Computed values

MnFe₂Pd₄Ni₅ [Pmm2, orthorhombic] was studied in PBEsol, where its cell length a equals 3.683 angstrom, its unit cell dimension b equals 3.690 angstrom, its cell parameter along the c axis equals 10.84 angstrom, its density ρ equals 9.988 g/cc and its average distance from each atom to its closest neighbor equals 2.523 angstrom.
Within HSE06@PBE, a two-dimensional structure of GST-124 (GeSb₂Te₄) is found to have a theoretical smallest valence-to-conduction band gap at the same k-point of 0.872 eV.
Within PBE, delta3-molybdenum mononitride (-1.2% isotropic strain within the (0001) plane) is found to have a density of electronic states g(E) within roughly 0.4 eV on either side of the Fermi level of 0.418 states/eV per atom, an energy relative to the unstrained structure of 5.989 meV atom⁻¹ and an average in-plane normal stress (+ tensile, − compressive) of -7.533 GPa.
Ba3TaTi2O9 [P4/mmm] (+2.25% shear strain between [100] and [001]) was studied in r2SCAN (remark: doubtful), where its density of electronic states g(E) within roughly 0.4 eV on either side of the Fermi level equals 0.193 states/eV per atom.